{"formula": "zincblende BP(110) surface", "sg": "F-43m, cubic", "case": "t_film = 4.8 Å", "xc": "r2SCAN", "remark": "doubtful: it includes the strain energy of another functional's geometry", "surface formation energy [J m⁻²]": 2.14}